Simulation summary

Q: What does DFT-r2SCAN give for N on O's site in amorphous In-Zn oxide (In:Zn = 1:2) (at an O site originally bonded to Zn at 1.92 Å, Zn at 1.99 Å, Zn at 2.06 Å, In at 2.28 Å) (remark: a learned potential made the glass; not checked against measurements, and a related check on crystals missed; a single hole may be bound too weakly; one site in one model)?
A: The effective U parameter (correlation energy) is -0.06 eV.

Task: estimate the DFT-HSE06 result for interstitial O2 in an amorphous In–Ga–Zn oxide with atomic ratio In:Ga:Zn = 10:1:1 (site bordering a void, molecular O2 with S = 1 for q = 0, O–Zn bond length 2.49 Å, other O without metal bonds) (remark: a learned potential made the glass; not checked against measurements, and a related check on crystals missed; one site in one model; includes a lasting rearrangement of the glass).
Answer: effective U parameter (correlation energy) -0.69 eV

Task: estimate the TASK result for a Si-centred dangling bond with mixed Si₂Ge back-bonding in HfO2/SiO2/Si0.5Ge0.5(001) strained to Si (0.6-Å depth in Si0.5Ge0.5 relative to interface 4, where the lower (001) face of Si0.5Ge0.5 meets SiO2) (remark: one site in one model; the same calculation in HSE06 failed its lab check on Si and SiC).
Answer: effective correlation energy U_eff at charge state 0 0.77 eV

Q: What does DFT-HSE06 give for a single N-for-O substitution in amorphous-phase InGaZnO4 (O site with Ga–O = 1.82 Å, Zn–O = 2.01 Å and In–O = 2.11 Å before defect formation) (remark: a learned potential made the glass; not checked against measurements, and a related check on crystals missed; a single hole may be bound too weakly; one site in one model)?
A: The effective U parameter (correlation energy) is -0.59 eV.

Q: What does DFT-HSE06 give for an O vacancy near the interface of SiO2 on the polar faces of GaN (interface 1, GaN (0001) (Ga face)/amorphous SiO2, d = 1.2 Å into the SiO2, site bonded to 1 Ga + 1 Si atoms) (remark: one site in one model; this method missed its lab check)?
A: The effective correlation energy U_eff at charge state +1 is -0.58 eV.

Task: estimate the DD-PBE0 result for interstitial O in amorphous In-Ga oxide (In:Ga = 1:5) (at a site where it rests at charge 0 as a peroxide ion, with O bonded to Ga at 1.95 Å, Ga at 1.98 Å, and O bonded to Ga at 1.92 Å, In at 2.58 Å) (remark: a learned potential made the glass; not checked against measurements, and a related check on crystals missed; a single hole may be bound too weakly; one site in one model).
Answer: effective U parameter (correlation energy) -0.36 eV

Q: What does r2SCAN+rVV10 give for an O dangling bond (backed by one Hf) near the interface of amorphous HfO2 on monolayer MoS2 (2.0 angstroms inside the HfO2 (amorphous) from interface 1) (remark: one site in one model; the same calculation in HSE06 missed its lab check)?
A: The effective correlation energy U_eff at charge state 0 is 0.30 eV.

Q: What does DFT-r2SCAN give for missing O atom near the interface of amorphous Al2O3 with amorphous InGaZnO4 (site in the amorphous Al2O3 film, 1.4 Å off interface 2, CN = 3 (Al)) (remark: one site in one model; a nearby site is lower; a lower state of another sort isn't counted; not converged with the cell's size; a lower structure may be missing; the same calculation in HSE06 missed its lab check)?
A: The effective correlation energy U_eff at charge state +1 is -1.80 eV.

Q: What does HSE06 (relaxed in HSE06) give for the nitrogen-on-oxygen substitutional defect in amorphous indium-gallium-zinc oxide (In:Ga:Zn molar ratio of 5:1:6) (at the oxygen site bound to zinc at 2.02 and 2.03 Å and to indium at 2.17 and 2.19 Å prior to defect formation) (remark: a learned potential made the glass; not checked against measurements, and a related check on crystals missed; one site in one model)?
A: The effective U parameter (correlation energy) is 0.06 eV.

Q: What does HISS give for the nitrogen-on-oxygen substitutional defect in amorphous indium-gallium-zinc oxide (In:Ga:Zn molar ratio of 1:4:1) (O site, d(Ga–O) = 1.81, 1.93, 1.94 Å in the defect-free cell) (remark: a learned potential made the glass; not checked against measurements, and a related check on crystals missed; a single hole may be bound too weakly; one site in one model; includes a lasting rearrangement of the glass)?
A: The effective U parameter (correlation energy) is -0.69 eV.

Task: estimate the DD-PBE0 result for interstitial O2 in amorphous In-Zn-O (In:Zn = 1:3) (at a site beside a void where it rests at charge 0 as a triplet O2 molecule, with O bonded to Zn at 2.23 Å, and O bonded to In at 2.48 Å) (remark: a learned potential made the glass; not checked against measurements, and a related check on crystals missed; one site in one model).
Answer: effective U parameter (correlation energy) 1.05 eV

Task: estimate the HISS result for N on O's site in amorphous In-Zn oxide (In:Zn = 2:1) (at an O site originally bonded to Zn at 1.87 Å, In at 2.04 Å, Zn at 2.05 Å) (remark: a learned potential made the glass; not checked against measurements, and a related check on crystals missed; a single hole may be bound too weakly; one site in one model).
Answer: effective U parameter (correlation energy) 0.48 eV